compound	symmetry	system	theory	formation enthalpy [eV]
tetragonal SrPdRhGe2	P4/nmm	neutral germanium on the rhodium site, 30 atoms per supercell, pure elements as reference	PET-OMat-S (machine-learned potential)	1.55